DFT results

1. crystalline Ag3Pt on amorphous HfSiO4 with 2 O/nm² between them: r2SCAN with HSE06 band edges (remark: a learned potential made the glass; doubtful) Φ_Bp 2.951 eV
2. MoSi2/Si(110) Schottky junction, with Te segregation: DFT-r2SCAN γ_int 1.84 J/m^2
3. trigonal Ta2C(0001)/monoclinic GaTe(20-1) junction: r2SCAN+rVV10 (remark: this method failed a lab check: work of separation) work of separation W_sep 2.01 J/m^2
4. monolayer ZrS3 on Mo(110): r2SCAN+rVV10 with HSE06 band edges (remark: the sheet didn't stay whole; this method failed a lab check: a barrier's change between two contacts, against spectra) Φ_Bn -0.015 eV, Φ_Bp 2.039 eV
5. Mo-terminated SrMoO3(001) (cubic perovskite structure) with a Cu3Au(111) overlayer: r2SCAN+rVV10 work of separation W_sep 1.56 J/m^2, effective work of adhesion min(W_sep, 2γ_metal) 1.56 J/m^2, contact angle (CA) 92 degrees, interface spacing 2.32 angstrom
6. Pmc21 AlInN2(110) [wurtzite (10-10)] on I4/m Ga2Te5(100): r2SCAN+rVV10 work of separation W_sep 0.74 J/m^2, shortest interatomic distance across the interface 2.11 angstrom, interfacial dipole -1.43 eV
7. bcc Cr(111)/rhombohedral Al2O3(0001) junction: r2SCAN+rVV10 shortest interatomic distance across the interface 2.14 angstrom, interfacial dipole 1.20 eV
8. substitutional Al on the Ge/Si site at the NiSi0.5Ge0.5(010)/Si0.5Ge0.5(001) interface, 1.62×10¹⁴ atoms/cm²: DFT-r2SCAN (remark: an idealized interface; this method failed its lab check) site energy when replacing germanium in the interior of Si0.5Ge0.5, with the main interface site taken as zero 1.39 eV, site energy when replacing silicon in the interior of Si0.5Ge0.5, with the main interface site taken as zero 1.36 eV, dopant energy when replacing silicon in the seventh atomic layer on the Si0.5Ge0.5 side, referenced to the principal interface site 1.34 eV, ΔE vs. main interface site (Ge site, 3rd atomic layer of Si0.5Ge0.5) 1.14 eV, energy of the Ge-site substitutional defect in the first atomic layer on the Si0.5Ge0.5 side, relative to the primary interface site 0.55 eV, relative energy (Ge site in the 2nd atomic layer of NiSi0.5Ge0.5 vs. main interface site) 0.46 eV
9. crystalline Al3Ta electrode on a-Al2O3, with 7 interfacial O atoms per nm²: r2SCAN with HSE06 band edges (remark: a learned potential made the glass; doubtful) Φ_Bp 4.883 eV
10. α-Ga(100)/tetragonal TiAl3(101) junction: r2SCAN+rVV10 work of separation W_sep 2.69 J/m^2, shortest interatomic distance across the interface 2.63 angstrom, work function of Ga minus that of TiAl3 0.13 eV
11. hexagonal Nb2AlC(0001)/rhombohedral Ti5Al2C3(0001) junction: r2SCAN+rVV10 work of separation W_sep 5.13 J/m^2, shortest interatomic distance across the interface 2.87 angstrom, work function of Nb2AlC minus that of Ti5Al2C3 0.59 eV
12. MgCu2-type YPt2(100) on an orthorhombic Bi2SiO5(100) substrate: r2SCAN+rVV10 with HSE06 band edges (remark: this method failed a lab check: a barrier's change between two metals on one substrate) Φ_Bp 2.68 eV
13. cubic Sc2O3(110)/tetragonal AlInP2(112) [zincblende (110)]: r2SCAN+rVV10 with HSE06 band edges barrier height for holes going from Sc2O3 to AlInP2 -2.07 eV, barrier height for electrons going from AlInP2 to Sc2O3 1.43 eV
14. Fm-3m TiN(100) on Pnma GeSe(100): r2SCAN+rVV10 shortest interatomic distance across the interface 2.83 angstrom, interfacial dipole -0.98 eV
15. P63/m PrBr3(10-11) on I4/mmm Ba2SnO4(001): r2SCAN+rVV10 work of separation W_sep 0.24 J/m^2, shortest interatomic distance across the interface 3.25 angstrom, interfacial dipole 0.40 eV
16. rhombohedral As(0001)/hexagonal Hf(0001) junction: r2SCAN+rVV10 work of separation W_sep 1.96 J/m^2, shortest interatomic distance across the interface 2.63 angstrom, work function of As minus that of Hf -0.30 eV
17. Au(001) on B-ended NbB2(0001) (aluminium diboride structure): r2SCAN+rVV10 work of separation W_sep 2.51 J/m^2, effective work of adhesion min(W_sep, 2γ_metal) 2.51 J/m^2, interface spacing 2.04 angstrom
18. P21/c NdCuS2(001) on Fm-3m Li2Te(110): r2SCAN+rVV10 work of separation W_sep 0.64 J/m^2, shortest interatomic distance across the interface 2.40 angstrom, interfacial dipole 0.68 eV
19. body-centered cubic W(110)/rhombohedral B13C2(01-12) junction: r2SCAN+rVV10 work of separation W_sep 5.43 J/m^2, shortest interatomic distance across the interface 2.13 angstrom, work function of W minus that of B13C2 -0.42 eV
20. P63/mmc BaAgP(10-10) on I-42m Cu2CdGeTe4(001): r2SCAN+rVV10 work of separation W_sep 0.79 J/m^2, shortest interatomic distance across the interface 2.27 angstrom, interfacial dipole -1.14 eV
21. As replacing Ge or Si at the interface of SiO2 grown on Si0.75Ge0.25(001), 1.66×10¹⁴ atoms/cm²: DFT-HSE06 (remark: a nearly equal site gives another shift; includes band bending; an idealized interface; this method failed its lab check) dopant-induced potential step at the SiO2/Si0.75Ge0.25 interface (positive when SiO2 bands rise relative to Si0.75Ge0.25) -0.87 eV
22. 2D heterostructure Mo0.25W0.75Se2/HfSe2: r2SCAN+rVV10 binding energy per unit area 15.70 meV/Å^2, interlayer separation 3.491 angstrom, interfacial dipole -0.081 eV
23. tetragonal MnPd(101) on an orthorhombic AlInN2(010) [wurtzite (10-10)] substrate: r2SCAN+rVV10 with HSE06 band edges (remark: this method failed a lab check: a barrier's change between two metals on one substrate) Φ_Bn 0.83 eV, Φ_Bp 1.69 eV
24. Pd(111) on La2SiO5(100) (X1 oxyorthosilicate structure): r2SCAN+rVV10 with HSE06 band edges Φ_Bn 3.60 eV
25. Zn0.5625Cd0.4375Se/MgSe0.9375Te0.0625, (110) orientation, at the in-plane lattice constant of InP: HSE06 with spin–orbit coupling barrier height for electrons going from Zn0.5625Cd0.4375Se to MgSe0.9375Te0.0625 0.926 eV, barrier height for holes going from Zn0.5625Cd0.4375Se to MgSe0.9375Te0.0625 0.512 eV, theoretical bandgap of Zn0.5625Cd0.4375Se 1.759 eV, theoretical bandgap of MgSe0.9375Te0.0625 3.198 eV
26. TiAl3-type NbGa3(112)/monoclinic Sr2B2O5(001) junction: r2SCAN+rVV10 shortest interatomic distance across the interface 2.11 angstrom, interfacial dipole 1.96 eV
27. TaN(10-10) (P-62m)/γ-Li3PO4(100) junction: r2SCAN+rVV10 (remark: this method failed a lab check: work of separation) work of separation W_sep 1.46 J/m^2
28. cubic SiGe(110)/orthorhombic GeSe(001): r2SCAN+rVV10 with HSE06 band edges barrier height for holes going from SiGe to GeSe 0.28 eV, barrier height for electrons going from GeSe to SiGe -0.04 eV
29. B2 PrHg(111)/ζ-Fe2N-type W2C(010) junction: r2SCAN+rVV10 work of separation W_sep 3.61 J/m^2, shortest interatomic distance across the interface 2.54 angstrom, work function of PrHg minus that of W2C -1.84 eV
30. a-P2Si2O9/4H-SiC stack: DFT-r2SCAN (remark: a learned potential made the glass) dielectric layer mass density 2.057 g/cm³, high-frequency dielectric constant of the insulator 2.039
31. GdSi2/Si(001) Schottky junction, with Pt segregation: DFT-r2SCAN γ_int 0.23 J/m^2
32. 2D heterostructure GeSe/SnSb2Te4: r2SCAN+rVV10 with HSE06 band edges (remark: this method failed a lab check: barrier for holes) barrier height for holes going from SnSb2Te4 to GeSe 0.010 eV